Crystal; Theory; Ideal work of separation (W_sep) [J/m²]; W_adh (upper limit 2 × metal surface energy) [J/m²]; θc [°]; Interfacial distance [angstrom]
tantalum(110)/titanium nitride (110); r²SCAN+rVV10; 3.98; 3.98; 67; 1.91